Simulation summary

Formula & Symmetry & System & Method & Remark & Result \\
\hline
(001)-oriented monoclinic Pb$_7$Se$_6$Te surface & C2/m & 9.6 Å slab & r2SCAN+SOC & doubtful: it includes the strain energy of another functional's geometry & specific surface energy 0.3 J/m2 \\
cubic MnRuCoGa & F$\bar{4}$3m & Ru$_{\mathrm{Co}}^{×}$, 32-atom simulation cell, with respect to the elemental phases & r2SCAN+rVV10 & doubtful & ΔE$_f$ -0.5 eV \\
hexagonal Ag$_3$Zn$_3$Al & P6$_3$/m & - & BEEF-vdW & - & DOS near E$_F$ (about ±0.4 eV) 0.250 states/eV per atom \\
monoclinic CaCrF$_5$ & C2/c & Y$_{\mathrm{Ca}}$, 1 of 4 replaced & r2SCAN & - & total magnetization of the cell 13 μB; maximum local spin moment 2.811 μB \\
Hf2Zr4Nb2CN7 & C2/m & middle pair & SevenNet-0 (machine-learned potential) & - & E$_{int}$ of the pair (< 0 for attraction) 0.021 eV \\
(10$\bar{1}$0)-oriented hexagonal ZrPo surface & P6$_3$/mmc & 13.0 Å slab & r2SCAN & - & mean nearest-neighbor separation 3.023 Å; extent of the slab's atomic coordinates along the surface normal 13.29 Å; shortest nearest-neighbor distance 3.001 Å \\
(100)-oriented tetragonal YZn$_2$Ga$_2$ surface & I4/mmm & 8.1 Å slab & r2SCAN & - & vacuum work function 4.2 eV \\
orthorhombic Sr$_3$Al$_2$Si$_2$ & Immm & - & r2SCAN & - & DOS near E$_F$ (about ±0.4 eV) 0.287 states/eV per atom \\